LDA run on MgTiF6 [R-3], Bi substituting for Mg, 1 in 4 finished: computed widest gap near the Fermi level = 3.911 eV, computed gap between filled and empty levels = 0.000 eV
HSE06 run on tetragonal CoNi₅ (101) surface [P4/mmm], 9.5 Å thick film (remark: doubtful: the cells may be in different spin or electronic states, so their differences needn't come from the stated change) finished: density of states within about 0.2 eV of the Fermi level = 0.269 states/eV per atom, spin polarisation near the Fermi level = -16.16 %, largest spin moment on one atom = 2.199 μB
r²SCAN run on Sr2In2Al [C2/m], (100) surface, 10.4 Å film finished: mean distance to the nearest neighbour = 3.033 Å, distance between the film's outermost nuclei = 9.279 Å, shortest distance between two atoms = 2.686 Å
PBEsol+D3(BJ) run on rhombohedral CdZn₄S₂Te₃ (112̄0) surface [R3m], 6.2 Å thick film (remark: doubtful: it includes the strain energy of another functional's geometry) finished: surface energy = 0.63 J/m2
HSE06 run on tetragonal CrPd₅P [P4/mmm], neutral Crᵢ defect, simulation box of 28 atoms finished: density of states within about 0.4 eV of the Fermi level = 0.302 states/eV per atom, spin polarisation near the Fermi level = 46.88 %, net spin moment of the cell = 19.23 μB, largest spin moment on one atom = 3.746 μB
PET-OMat-S (machine-learned potential) run on monoclinic In₃Al₂NP₄ [Cm], neutral Hᵢ defect, 30-atom cell, chemical potentials of the pure elements finished: formation energy = -0.07 eV
HSE06 run on trigonal Rb₂LiAlF₆ [P3̄m1], Si(Al) defect, substituted fraction x = 1/6 (remark: doubtful) finished: net spin moment of the cell = 0.250 μB, largest spin moment on one atom = 0.008 μB
r2SCAN+SOC run on TaAu5 [P4/mmm], (110) surface, 6.2 Å film (remark: doubtful: it includes the strain energy of another functional's geometry) finished: surface energy = 1.41 J/m2
TM run on triclinic Sn₃SbBi₃ [P1̄], Al(Sn) defect (site 2 of 3), 16.7% Al-doped finished: density of states within about 0.4 eV of the Fermi level = 0.540 states/eV per atom
HSE06+D3 run on GaCl [C2/m], sheet, 1 layer finished: ionization energy = 5.12 eV
LDA (VWN) run on TaNb [R-3m] finished: density of states within about 0.4 eV of the Fermi level = 0.963 states/eV per atom
r²SCAN run on trigonal VCo₂NiSi₅ [P3m1], As(Si) defect (site 1 of 5), substituted fraction x = 1/20 finished: lattice constant a = 3.769 Å, lattice constant c = 9.464 Å, mean distance from the doped site to its 10 nearest neighbours = 2.579 Å, change in volume per atom = 0.807 %